crystal & symmetry & case & functional & result \\
\hline
perovskite SrVO3 & - & - & r²SCAN & net magnetic moment μ 0.2 μ_B/atom \\
Co3PdSi4 & R3 & - & PBEsol & DOS within ~0.2 eV of EF 0.425 states/eV per atom \\
W3TiS4Te4 & Pm & - & r2SCAN+D3(BJ) & E_form -0.6 eV per atom \\
Pb3ZnSe4 & R-3m & - & MACE-MPA-0 (machine-learned potential) & E_form -0.5 eV per atom \\
ferroelectric LiTaO3 & R3c & -1.5% uniaxial strain parallel to [11-20] & r²SCAN & lowest ω_opt(Γ) (< 0 if imaginary) 146.6 cm-1 \\
BaSnO2 & P4mm & - & PBEsol & CBM effective mass 0.42 m₀ \\
InGa2As3 & I-4m2 & -0.8% biaxial strain parallel to (001) & GFN1-xTB (tight binding) & strain energy Es 0.734 meV/atom; average in-plane stress (σxx + σyy)/2 (tensile > 0) -0.603 GPa \\
Ca3FeGaO6 & R-3c & - & PBE+U & a 9.291 angstrom; c lattice constant 10.67 angstrom \\
HfNI & - & sheet, -2% biaxial strain in its plane & HSEsol & electron affinity χ 3.7 eV \\
Si5Ge3 & P-43m & -0.75% uniaxial strain parallel to [110] & r²SCAN & strain energy Es 0.613 meV/atom; applied uniaxial stress (σ > 0 for tension) -1.222 GPa \\
GaAlP2 & R3m & -1.5% biaxial strain parallel to (0001) & LDA & strain energy Es 5.575 meV/atom; average in-plane stress (σxx + σyy)/2 (tensile > 0) -2.967 GPa \\
α-NaAlO2 & - & - & GW (G0W0 from PBEsol) & calculated min. direct gap 7.365 eV \\
CsRbCd2F6 & Fm-3m & +2% uniaxial strain parallel to [111] & mBJ & calculated Eg 6.3 eV \\
ScYGaN3 & Cm & - & r²SCAN & hole effective mass (harmonic mean over directions) 0.510 m₀ \\
WMoTa2S8 & P3m1 & - & PBE+D3(BJ) & a 3.227 angstrom; c lattice constant 24.05 angstrom; ρ_calc 6.874 g/cm³; avg. NN distance rNN 2.434 angstrom; shortest bond length from Ta to its first coordination sphere 2.448 angstrom; maximum first-shell Ta–neighbour separation r_max 2.452 angstrom \\
SnSi3C2Ge2 & Amm2 & pressurized to 3 GPa & PBE+D3 & DOS within ~0.2 eV of EF 0.200 states/eV per atom \\